[LAK on r2SCAN geometries] In2O3 in the amorphous state, In atom (bonded to 6 O at 2.09 to 2.54 Å) (the lower in coupling of 2 such), defect-free, quenched sample 5 (remark: such values missed their lab check, which had only other elements; a learned potential made the glass): indium-115 quadrupolar coupling C_Q = 164 MHz
[harmonic transition-state theory on optB88-vdW//rev-vdW-DF2] reaction Hf(NH2)Cp2Cl* → Hf(NH2)Cp2* + Cl* on Hf/N-terminated HfN(100) (remark: the same calculation in rev-vdW-DF2 missed its lab check on barriers): log10(k1/s⁻¹), forward step, T = 200 °C = 10.0, log10(k1/s⁻¹), forward step, T = 300 °C = 10.5, log10(k1/s⁻¹), forward step, T = 400 °C = 10.8
[RPBE on r2SCAN+rVV10 geometries] free-standing h-BN monolayer with one B vacancy and one Ti adatom, at 6% biaxial tensile strain (remark: the same calculation in r2SCAN+rVV10 missed its lab check): most favorable site energy, adatom on the perfect sheet as reference = -10.77 eV, transition-state energy for passing through the sheet, relative to an adatom on the pristine sheet = -10.45 eV
[rev-vdW-DF2] reaction NiCp(NO)* → Ni(cyclo[CCHCHCHCH])(NO)* + H* on Al/Ni-terminated NiAl(110) precovered with 3.0 (Cp) per nm², 1.64 nm² cell (remark: this method missed its lab check on clean surfaces' barriers; any barrier to entering the layer is left out): TS energy vs. gas-phase reactant = 0.25 eV
[RPBE on rescaled r2SCAN geometries] tungsten carbide [P-6m2, no. 187], He diffusing interstitially (remark: not checked against measurements): Em (3D diffusion, without ZPE) = 1.75 eV, 3D diffusion barrier with r2SCAN zero-point correction = 1.74 eV
[r2SCAN+rVV10] β-Si3N4(0001) functionalized with NH2 at 6.0/nm² and NH at 6.0/nm², band of the antisymmetric Si-N stretch of N bonded to Hf and two Si (one mode per cell) at the reacting site after the step N-HfCl(NH2)2* + NH3 → N-Hf(NH2)3* + HCl (earlier: HfCl4 binds at N-H and loses Cl as HCl, then NH3 replaces the grafted group's Cl with NH2, releasing HCl (twice)), 1.5 nm² cell (remark: the product may have lower forms): average bond length for the stretching mode = 1.695 Å, axial component of the bond's Cartesian interatomic force constant = 20.7 eV/Å², contribution of the assigned motion to the band = 66 %
[DFT (r2SCAN)] Sb on W's site in amorphous W36Si14N50, mean over sites (remark: a learned potential made the glass): net Bader charge of Sb = 1.01 e, volume enclosed by the zero-flux surfaces around Sb = 17.6 Å3, on-site magnetic moment of Sb = 0 μ_B, minimum interatomic distance to Sb = 2.15 Å
[DD-PBE0 on HSE06 geometries] monoclinic HfO2 [P21/c], Be on Hf's site, charge -1, spin 1/2, about C1 symmetry, nucleus: Hf with 7 O at 2.03 to 2.24 Å, 2.24 Å from the atom with the most spin (remark: this charge is never the stable one; the isotropic part lacks core polarization): A_iso(¹⁷⁷Hf) = -10.3 MHz, ¹⁷⁷Hf anisotropic hyperfine parameter b (A∥ = a + 2b) = -0.68 MHz
[RPBE] Si substituting for Cu at the coincidence interface of Al-terminated θ-CuAl2(001) with Ti(0001), one solute atom per 1.08 nm², matched at 3:15 surface cells, rotated by 15°, Ti strained by 0.1% and -3.6% (remark: the same calculation in r2SCAN missed its lab check; an idealized interface, with no sites tried inside the Ti; the partner has distorted; the interface was relaxed in a higher electronic state; the conductor would break within itself first; the fracture surfaces are metastable): Rice-Wang change in work of separation per solute atom, solute on the Ti fracture surface (negative if embrittling) = 0.61 eV
[RPBE//rev-vdW-DF2] reaction AlH(N(CH3)2)2* → Al(N(CH3)2)2* + H* on Al-terminated Ni2Al3(10-11) (remark: this method puts whole depositions too far uphill): reaction energy for separately adsorbed reactants and products = 0.30 eV
[r2SCAN+rVV10] tetragonal HfO2:Ce (P42/nmc, Ce at 12.5% of cations), clamped to the polar phase's (001) plane at -2% biaxial strain, in its own lowest orientation, one quasi-random Hf28Ce4O64 cell (remark: the tetragonal cell is distorted, and is tetragonal only on average; the cell is held, and may deform if free): effective polar-mode frequency = 229 cm⁻¹
[r2SCAN+rVV10] wz-AlN containing substitutional C and O at anion-site fractions of 4.17% and 4.17%, respectively, stress-free, Al48C2N44O2 cell, lowest unconstrained path found for polarization reversal in 48 formula units (remark: not checked against measurements): transition-state energy for polarization switching, relative to the initial polar state = 85.0 meV per formula unit
[DFT (r2SCAN)] 4H-silicon carbide, C interstitial next to a Mg-on-Si substitution, on the quasi-cubic site of Si, net spin 0 μB at charge +2 and 1 μB at charge +1, in a metastable form at charge +2 (remark: it has rearranged away from the named sites; the same atoms are lower as another defect; such values missed their lab check): FWHM at 0 K of the luminescence from electron capture by a centre of charge +2 = 0.41 eV
[r2SCAN + harmonic transition-state theory] niobium disilicide [P6222, no. 180], O diffusing interstitially, in the slowest direction, along [001] (remark: not checked against measurements; reaching this path from the most stable site may cost more): log₁₀ D (D in m²/s) at 100 °C = -18.1, log₁₀ D (D in m²/s) at 400 °C = -12.9, log₁₀ D (D in m²/s) at 800 °C = -10.5, diffusion Ea (local Arrhenius slope, 400 °C) = 0.86 eV, log10 of the diffusion pre-exponential factor D0 (m²/s) at 400 °C = -6.5
[B3LYP-D4/C-PCM with 12 explicit outer waters] [Hf(C4H3O5)(OH)(H2O)3] dissolved in water, capped octahedral, singlet, ligand bound by 1 alcohol O and 2 carboxyl O; ligand, in any protonation state: L-malate: mean Hf–O bond length (alcohol O of the ligand) = 2.073 Å, average Hf–O(carboxyl) bond length = 2.205 Å, mean Hf–O(hydroxo) distance = 2.089 Å, mean bond length ⟨Hf–Ow⟩ = 2.217 Å, hydrogen-bond number NHB (donor: solute, acceptor: outer waters) = 6, H-bond count with outer waters (solute as acceptor) = 7
[DFT (r2SCAN)] disilicon dinitride oxide, oxygen recoil atom, sinoite structure, axes c < b < a, bonded to 2 Si, 200-atom cell at 0 K, kicked along [-0.39 1 -0.21], 48° from pointing at a bonded neighbour, on a line that passes 0.6 Å from the N atom 2.6 Å ahead, one trajectory after a recoil of 22.6 eV (remark: not checked against measurements): total formation energy of the relaxed residual defects = 9.32 eV
[RPBE ΔSCF on r2SCAN+rVV10 geometries] clean Cu(111), P atom (bonded to 4 O) of intact adsorbed PO(OMe)3, coverage 1.14 per nm² (remark: its lab check passed, but had no case like this; the hole is probably overscreened in this small cell): P 2p3/2 binding energy (referenced to the Fermi level, calibrated to one measured line) = 134.59 eV
[rev-vdW-DF2] the reaction Mo((CH3)3CN)2(N(CH3)2)2* → Mo((CH3)3CN)2(CH3NCH2)(N(CH3)2)* + H* on Mo(110) precovered with 4.6 CN per nm², 1.75 nm² cell (remark: this method missed its lab check on clean surfaces' barriers; the surface itself rearranges; the layer rearranges into a higher form than its reference, and a lower one may exist): intrinsic activation energy of the surface step, from the adsorbed reactant = 0.56 eV, TS energy vs. gas-phase reactant = -1.68 eV
[LC-ωPBE-D3(BJ)/SMD//B3LYP-D4 with no outer waters] aqueous conversion of [Fe(C2H8N2)2(H2O)2]²⁺ (octahedral, quintet, ligand bound by 4 amine N) to [Fe(C2H8N2)2(H2O)]²⁺ (trigonal bipyramidal, quintet, ligand bound by 4 amine N), balanced by liquid water; ligand, in any protonation state: ethylenediamine (remark: not checked against measurements): standard Gibbs free energy change at 25 °C = 6.9 kJ mol⁻¹
[r2SCAN+rVV10] polar orthorhombic (Pca21) HfO2 with Al on 6.25% of the cation sites and Ta on 6.25% of the cation sites, (001) film at 0% biaxial strain, one quasi-random Hf28Al2Ta2O64 cell, uniform polarization reversal with the polar and spacer layers swapping roles: VTS per cation = 33.06 Å3, computed E_gap (at the transition state) = 4.30 eV
[DFT (r2SCAN)] α-aluminum oxide, Zn-on-Al substitution next to a N-on-O substitution, in its lowest form at each charge (remark: the pair may not be bound; its two charges lie on unlike sites or axes; not checked against measurements): transition level ε(2−/−) measured from the VBM = 3.07 eV, pressure coefficient of the (-1/-2) transition level relative to the valence band maximum = 16 meV/GPa, ∂(E_CBM − ε(-1/-2))/∂P = 34 meV/GPa
[DFT-PBEsol] iridium [Fm-3m, no. 225], random distribution of Re on the Ir sublattice, 2.9 per 100 lattice sites: theoretical density = 22.6 g/cm3, volume dilatation referred to a perfect lattice of as many sites (uncertain by no less than 0.5 percentage points) = 0.1 %
[RPBE] isolated W adatom at the A step of stepped Zn(0001) (square microfacet) (remark: the same calculation in r2SCAN+rVV10 missed its lab check on metal adatoms; the adatom is metastable, as it's lower once it enters or rearranges the surface; the adatom is partly embedded, or the surface buckles under it; probably depends on the cell's size): Ead at the lower side of the step edge (isolated-atom reference, negative = stable) = -4.597 eV
[harmonic transition-state theory on r2SCAN+rVV10//rev-vdW-DF2] dissociation of adsorbed CH4 into CH3* and H* on the Ni/Si-terminated (111) surface of NiSi at a CH3 precoverage of 5.2 nm⁻², 1.16 nm² cell (remark: the same calculation in rev-vdW-DF2 missed its lab check on clean surfaces' barriers): log10(k1/s⁻¹), forward step, T = 200 °C = -6.3, log10(k1/s⁻¹), forward step, T = 300 °C = -3.4, log10(k1/s⁻¹), forward step, T = 400 °C = -1.3, log₁₀(k_−1/s⁻¹), reverse step, per site with θ = 1 for each reacting adsorbate, T = 300 °C = 5.8, log10 of the reactive sticking coefficient at 300 °C, neglecting site blocking by the layer = -15.0